compound  space group  theory  remark  result
Al1 Ga1 Na2 O12 Si4  #5  MACE-MPA-0 (machine-learned potential)  -  shear modulus (Hill average) 71.05 GPa; Young's modulus (Hill average) 177.4 GPa; highest zone-centre vibration of the computed cell 1027 cm⁻¹; energy of mixing from NaAlSi2O6 and NaGaSi2O6 in the C2/c structure 0.492 meV/atom; Poisson's ratio (Hill average) 0.248; longitudinal speed of sound in a polycrystal 7.820 km/s
C1 Ge2 Pb1 Si2  #8  PET-OMat-S (machine-learned potential)  -  shear modulus (Hill average) 32.01 GPa; Young's modulus (Hill average) 83.13 GPa; highest zone-centre vibration of the computed cell 706.0 cm⁻¹; Poisson's ratio (Hill average) 0.298; longitudinal speed of sound in a polycrystal 4.439 km/s; transverse speed of sound in a polycrystal 2.380 km/s
TlBiSSe  C2/m  SevenNet-l3i5 (machine-learned potential)  -  shear modulus (Hill average) 16.05 GPa; Young's modulus (Hill average) 41.91 GPa
thorium selenide (ThSe3)  #11  r²SCAN+D3(BJ)  -  shear modulus (Hill average) 16.61 GPa; Young's modulus (Hill average) 42.33 GPa; Poisson's ratio (Hill average) 0.274
CaMnFeAs2  I-4m2  SevenNet-l3i5 (machine-learned potential)  doubtful: it relaxed to a cell whose proportions differ from the given one's by over 8%  shear modulus (Hill average) 26.50 GPa; Young's modulus (Hill average) 71.08 GPa; elastic constant C11 151.4 GPa; elastic constant C12 59.57 GPa; elastic constant C13 58.03 GPa; elastic constant C33 71.76 GPa
strontium tantalum niobium oxide (Sr5Ta2Nb2O15)  #164  SevenNet-l3i5+D3(BJ) (machine-learned potential)  -  shear modulus (Hill average) 47.72 GPa; Young's modulus (Hill average) 127.0 GPa; elastic constant C11 229.9 GPa; elastic constant C12 86.61 GPa; elastic constant C13 77.62 GPa; elastic constant C33 188.3 GPa
magnesium indium aluminum oxide (Mg2In3AlO8)  #166  MACE-MPA-0 (machine-learned potential)  -  shear modulus (Hill average) 64.16 GPa; Young's modulus (Hill average) 166.9 GPa; elastic constant C11 230.6 GPa; elastic constant C12 100.2 GPa; elastic constant C13 83.83 GPa; elastic constant C33 261.9 GPa
lead zirconium tin oxide (PbZr2SnO8)  #35  SevenNet-0+D3(BJ) (machine-learned potential)  -  shear modulus (Hill average) 68.67 GPa; Young's modulus (Hill average) 181.5 GPa; highest zone-centre vibration of the computed cell 710.1 cm⁻¹; energy of mixing from PbSn3O8 and PbZr3O8 in the Cmmm structure 17.50 meV/atom